{"formula": "gas-phase reaction Mo(PhEt)2 → Mo(cyclo[C(CH2)CHCHCHCHCH])(PhEt) + CH3", "case": "PhEt: ethylbenzene", "xc": "ωB97M-V//PBE0-D3(BJ)", "remark": "not checked against measurements", "reaction enthalpy ΔrH at T = 298 K [kJ/mol]": 312.5}
{"formula": "OH-covered monoclinic HfO2(-111) (2.3 terminal OH nm⁻², 2.3 bridging OH nm⁻²)", "case": "band of the bend of OH bonded to two Hf (mixed with the Hf-O stretch of OH bonded to two Hf; the 5th highest in wavenumber of 5 such; one mode per cell) at the reacting site after the step (O)2HfCl2* + H2O → (O)2HfCl(OH)* + HCl (earlier: HfCl4 binds at O-H and loses Cl as HCl, then the grafted group loses Cl as HCl to another O-H), 1.3 nm² cell", "xc": "r²SCAN+rVV10", "remark": "not checked against measurements; the product may have lower forms", "IR intensity per cell from the dynamic dipole normal to the surface [km/mol]": 76}
{"formula": "rearranged model of F-containing a-SiO2 with O replaced at an areal density of 1.4 nm⁻² by 2 F per O", "case": "reaction O(surface) + 2 HF(g) → 2 F(surface) + H2O(g), 1.45 nm² cell", "xc": "HSE06//r²SCAN+rVV10", "remark": "not checked against measurements; one patch of a glass that a learned potential made", "average ΔE of reaction over the coverage range from zero to the present coverage [eV]": -1.13, "ΔEr averaged over the coverage interval starting at 0.7 nm⁻² and ending at this coverage [eV]": -1.02}
{"formula": "an extra Cu atom in amorphous W4N", "case": "relaxed from the largest voids, mean over sites", "xc": "PBEsol on r²SCAN geometries", "remark": "not checked against measurements; a learned potential made the glass; the glass settled further at some sites", "solution energy referenced to bulk Cu [eV]": 1.09}
{"formula": "nitrogen substituting for oxygen in amorphous InGaZnO4 with a low density of 5.24 g/cm³", "case": "at an O site originally bonded to Ga at 1.81 Å, Ga at 1.86 Å, Zn at 2.00 Å", "xc": "DD-PBE0", "remark": "a learned potential made the glass; not checked against measurements, and a related check on crystals missed; a single hole may be bound too weakly; one site in one model; includes a lasting rearrangement of the glass", "(+1/0) thermodynamic transition level below the conduction band edge [eV]": 2.16, "(+1/0) thermodynamic transition level above the valence band edge [eV]": 1.68}
{"formula": "gaseous WCp(NO)⁺", "case": "doublet, cation of: (cyclopentadienyl)(nitrosyl)tungsten", "xc": "ωB97X-D3(BJ)", "shortest W–C bond length (central atom to ligand) [Å]": 2.229, "longest W(center)–C(ligand) distance [Å]": 2.349, "r(W-N) [Å]": 1.819, "Cp(centroid)–W–N angle [°]": 123}
{"formula": "gallium nitride", "case": "hydrogen in an interstitial position (H(i)), charge 0, spin 1/2, about C3v symmetry, nucleus: Ga with 4 N at 1.94 to 1.96 Å, 3.8 Å from the atom with the most spin, mean of 3 alike", "xc": "DD-PBE0 on HSE06 geometries", "remark": "this charge is never the stable one", "e²qQ/h for ⁶⁹Ga [MHz]": 2.75, "∫(ρ↑ − ρ↓) dV over the atom's Voronoi cell [electrons]": 0.002}
{"formula": "fcc potassium", "xc": "r²SCAN + Boltzmann transport with electron-phonon scattering", "remark": "this method missed its lab check on Hall coefficients for a constant mean free path", "initial slope dρ_H/dB of the ordinary Hall resistivity at 295 K (negative if electron-like) [×10⁻¹⁰ m³/C]": -4.80, "phonon-limited Hall mobility μH at 295 K [cm²/Vs]": 150}
{"formula": "H_i defect in amorphous In-Ga-Zn oxide, cation ratio In:Ga:Zn = 4:2:3", "case": "charge -1, with H bonded to In at 1.80 Å, and 2.54 Å from the nearest O", "xc": "r2SCAN meta-GGA", "remark": "a learned potential made the glass; this method's wavenumbers just missed their lab check", "highest harmonic vibrational frequency of H [cm⁻¹]": 1546, "QB(H) [e]": -0.43}
{"formula": "clean Mo(110) compared with amorphous SiO2 with an OH density of 4.1 nm⁻²", "case": "initial uptake of MoCl5 after the inhibitor benzaldehyde (100 Pa; a full layer wherever it stays), precursor at 10 Pa", "xc": "transition-state theory on rev-vdW-DF2//r²SCAN+rVV10 (no better than guessing on published processes)", "remark": "this method missed its lab check on sticking probabilities; first steps on ideal surfaces, not a film's selectivity; one patch of a glass that a learned potential made; the slab has a lower form; this approach missed its lab check on selectivity; uptake on Mo(110) may be too high; uptake on SiO2 may be too low", "log10 uptake rate on Mo(110) minus log10 uptake rate on SiO2 at 250 °C": 2.0, "log10 uptake rate on Mo(110) minus log10 uptake rate on SiO2 at 400 °C": 2.5, "log10 uptake rate on Mo(110) minus log10 uptake rate on SiO2 at 550 °C": 2.8}
{"formula": "β-Si3N4(0001) with 6.0 NH2 and 6.0 NH per nm²", "case": "etch step (*N)2(*NH)SiF + COF2(g) → (*N)2SiF2 + *NH(COF) (COF2 breaking the Si-N back bond (to *NH)), 1.50 nm² cell", "xc": "rev-vdW-DF2//r²SCAN+rVV10", "remark": "not checked against measurements; other bonds change too", "reaction energy ΔE = E(product) − E(separated reactants), most favorable site found [eV]": 0.77}
{"formula": "cubic copper", "sg": "Fm-3m", "case": "brittle cleavage along a (111) sheet of Ru solutes occupying Cu lattice sites, 4.52 Ru per nm² or 1 per 4 primitive cells of the plane, neutral cell, cut between atomic planes 2.06 Å apart", "xc": "r2SCAN meta-GGA", "remark": "not checked against measurements", "change in work of separation per Ru solute atom vs. the undoped crystal, without surface relaxation [eV]": 0.32, "peak tensile stress in unrelaxed cleavage [GPa]": 24.8, "relative change in peak traction with respect to the pure crystal [%]": 11.3}
{"formula": "SiSiSi on Rh(211)", "xc": "rev-vdW-DF2", "remark": "an adsorbate's atoms are at most weakly bonded to each other", "shortest adsorbate-to-substrate Si–Rh bond distance [Å]": 2.34, "d_Si–Si of the adsorbed species [Å]": 2.84}
{"formula": "gas-phase electron-impact dissociative ionization TaO(OH) + e⁻ → OH⁺ + TaO + 2e⁻", "xc": "ωB97M-V//ωB97X-D3(BJ)", "remark": "not checked against measurements; spin-contaminated", "minimum energy thermochemically required for the reaction at 0 K [eV]": 17.97}
{"formula": "AlH3 adsorbed on Co(0001)", "xc": "detailed balance with unit sticking on r²SCAN+rVV10//rev-vdW-DF2", "remark": "the same calculation in rev-vdW-DF2 missed its lab check on binding energies; some starts fell apart, so it may be short-lived", "log₁₀ of the desorption rate coefficient in s⁻¹ at 200 °C": -10.5, "log₁₀ of the desorption rate coefficient in s⁻¹ at 300 °C": -5.8, "log₁₀ of the desorption rate coefficient in s⁻¹ at 400 °C": -2.6}
{"formula": "Ti–ligand bond scission in Ti(CH3CH(CH2)CH3)F3* giving TiF3* + CH3CH(CH2)CH3* over Al-terminated Al3Ti(110)", "xc": "RPBE//rev-vdW-DF2", "remark": "the saddle has no imaginary mode on a rigid slab; the program warned about an electronic state", "activation barrier relative to the adsorbed reactant [eV]": 0.83}
{"formula": "CH3O* → HCHO* + H* on Co/Si-terminated CoSi2(110)", "xc": "rev-vdW-DF2", "remark": "the barrier may be too low, as DFT didn't follow the whole path", "d(C–H) at the transition state for the bond being cleaved [Å]": 1.69, "abs(ν_imag) at the TS, rigid slab [cm⁻¹]": 405, "net QTAIM charge on the adsorbate in the transition state [e]": -1.17, "ΔE_ZPE‡ for the forward reaction [eV]": -0.15}
{"formula": "monoclinic ZrO2", "sg": "P21/c", "case": "interstitial Ar", "xc": "G0W0 from r²SCAN + r²SCAN relaxation energies", "remark": "the carriers may be the host's own; a lower state may be missing; the host's gap may be too narrow; the carriers probably lie mostly on the host's atoms; not converged with the cell's size; not checked against measurements", "(+2/0) thermodynamic transition level above the valence band edge [eV]": 1.67, "(0/-1) thermodynamic transition level above the valence band edge [eV]": 5.15}
{"formula": "gas-phase reaction In(nBu)Cl2 → InCl2 + nBu", "xc": "a collision-limit estimate on ωB97M-V//PBE0-D3(BJ)", "remark": "not checked against measurements", "log₁₀ of the upper-bound high-pressure-limit rate coefficient in s⁻¹ at 200 °C": -8.4, "log₁₀ of the upper-bound high-pressure-limit rate coefficient in s⁻¹ at 300 °C": -3.5, "log₁₀ of the upper-bound high-pressure-limit rate coefficient in s⁻¹ at 400 °C": 0.0}
{"formula": "gaseous BiF5⁻", "case": "doublet, anion of: bismuth pentafluoride", "xc": "ωB97X-D3(BJ)", "zero-point vibrational energy [eV]": 0.197, "lowest harmonic vibrational wavenumber [cm⁻¹]": 56, "highest normal-mode frequency (harmonic) [cm⁻¹]": 505}
{"formula": "missing Si atom close to the SiO2/Si(110) heterointerface", "case": "6.7 Å into the Si from interface 1, at a site bonded to 4 Si", "xc": "HSE06 hybrid DFT", "remark": "one site in one model; a nearby site is lower; a lower state of another sort isn't counted; this method missed its lab check", "effective correlation energy U for defect charge q = +1 [eV]": 0.44, "effective correlation energy U for defect charge q = -1 [eV]": 0.25}
{"formula": "gaseous (3-aminopropyl)triethoxysilane (APTES)", "case": "C atom (bonded to 3 H and C; one of 3 alike), isolated molecule", "xc": "HSE06 ΔSCF on r²SCAN+rVV10 geometries", "carbon 1s ionisation energy referred to the vacuum level and calibrated against one measured line [eV]": 290.29, "XPS chemical shift of C 1s vs. C bonded to 4 H in CH4(g) [eV]": -0.55}
{"formula": "Mo(110) with 0.9 F/nm² on the terrace", "case": "etch step *MoOF2 + *F → MoOF3(g) (the Mo is an adatom, and takes F from the terrace), 1.12 nm² cell", "xc": "RPBE//r²SCAN+rVV10", "remark": "not checked against measurements; a structure isn't fully relaxed; the open-shell product is less sure", "ΔE_rxn including desorption of the products [eV]": 2.64, "energy of the desorbed gaseous product relative to its adsorbed state [eV]": 2.35, "energy to desorb the gaseous product from its lowest-energy adsorbed form found [eV]": 2.58}
{"formula": "reaction Ru(acac)2(CO)2(g) + 3 AlH3(N(CH3)3)(g) → Ru(s) + 3 AlH2(acac)(g) + 3/2 N(CH3)3(g) + 3/2 HCN(g) + 4 H2(g)", "case": "acac: acetylacetonate", "xc": "CCSD(T) with measured sublimation enthalpies", "enthalpy of reaction at 298 K [eV]": -1.51}
{"formula": "a-Ga-Zn-O (cation ratio Ga:Zn = 1:5)", "case": "O atom (bonded to 4 Zn; 3.38 Å from the defect) at interstitial H (charge +1; as a hydroxyl; nearest metals Zn at 2.4 Å, Zn at 2.5 Å, Zn at 2.5 Å, Zn at 2.6 Å and Zn at 2.6 Å)", "xc": "HSE06 on r²SCAN geometries", "remark": "such values missed their lab check; a learned potential made the glass", "NQCC C_Q for ¹⁷O [MHz]": -1.99}
{"formula": "monoclinic (P21/c) HfO2 with Ti on 18.8% of the cation sites", "case": "stress-free, one quasi-random Hf26Ti6O64 cell", "xc": "r2SCAN meta-GGA", "remark": "not checked against measurements", "average high-frequency dielectric constant ε∞": 4.90}
{"formula": "the gas-phase abstraction WOF4 + H → WOF3 + HF", "xc": "CCSD(T)//ωB97X-D3(BJ)", "remark": "the same calculation in ωB97M-V missed its lab check on activation energies; a large T1 diagnostic; strong spin-orbit coupling is left out; its basis overbinds saddles with such heavy atoms, so the barrier is probably too low", "activation enthalpy at 298 K relative to the separated reactants on the doublet surface [kJ/mol]": 95.5}
{"formula": "gaseous Sc(NH2)2", "case": "name: diamidoscandium", "xc": "PBE0-D3(BJ)//ωB97X-D3(BJ)", "remark": "not checked against measurements", "vertical ionization energy [eV]": 5.85, "adiabatic ionization energy [eV]": 5.74, "vertical first electron affinity [eV]": 0.49, "AEA [eV]": 0.55, "VDE of the anion [eV]": 0.54}
{"formula": "monoclinic tungsten(VI) oxide", "sg": "P2_1/c", "case": "hafnium-for-tungsten substitution (HfW)", "xc": "r²SCAN with HSE06 band edges", "remark": "spin-orbit coupling matters here, and is left out; less sure for a partly filled d or f shell; the host's gap is unsure", "(+2/+1) thermodynamic transition level above the valence band edge [eV]": 0.71, "(+2/+1) thermodynamic transition level below the conduction band edge [eV]": 2.40}
{"formula": "pre-reaction complex of the gas-phase protolysis ScBr3 + HCl → ScBr2Cl + HBr", "case": "singlet", "xc": "r²SCAN-D4//ωB97X-D3(BJ)", "remark": "not checked against measurements", "enthalpy minus the summed enthalpies of the isolated reactants, all at 298 K [kJ/mol]": -60.3}
{"formula": "thermal ALD of NiSi on Ni/Si-terminated NiSi(111) from Ni(Me-amd)2, then SiH4, then H2", "case": "doses: 10 Pa for 2 s then 100 Pa for 10 s then 100 Pa for 10 s, with 5 s purges, Me-amd: N,N'-dimethylacetamidinate", "xc": "a mean-field microkinetic model on RPBE//rev-vdW-DF2 (worse than guessing on published processes)", "remark": "this model missed its lab check; growth from the precursor alone may be false; the precursor already loosens a ligand as it lands; the model has no sink for the precursor's carbon, so any that stays limits growth; self-limited growth, off the film's composition; the amount may depend on the film's assumed reach", "net number of Ni atoms deposited per unit area per cycle at 300 °C [atoms/nm²]": 22, "net number of Si atoms deposited per unit area per cycle at 300 °C [atoms/nm²]": 12}
{"formula": "antipolar o-ZrO2 (Pbca) with 6.25% Sc cation substitution compensated by 1.56% vacancies on the O sublattice", "case": "clamped to the polar phase's (001) plane at 0% biaxial strain, in its own lowest orientation, one quasi-random Zr30Sc2O63 cell", "xc": "r²SCAN+rVV10", "effective coordination number of Sc": 6.3, "mean bond length at Sc sites [Å]": 2.141, "effective coordination number of Zr": 6.8, "mean bond length at Zr sites [Å]": 2.144, "effective coordination number of O": 3.4, "mean bond length at O sites [Å]": 2.142}